Simulation summary

Task: estimate the r²SCAN result for Th₂Ta₆O₁₉ [P6₃/mcm].
Answer: mass that the first step takes up as Si 16.8 %